Calculated properties

At the HSE level, a (100) film of BaTiNiAs2 (about 12 Å thick, with Hf for the outermost Ti) (remark: doubtful) shows a computed energy gap of 0.6 eV. At the GW (G0W0@HSE06) level, rhombohedral PdPbF$_{6}$ in R$\bar{3}$m shows a computed energy gap of 5.3 eV.